With hybrid DFT (HSE06), we obtain for Cs2ReFBr5 (space group I4mm) (remark: not the ground state) a max. atomic spin moment m_s of 1.656 μ_B.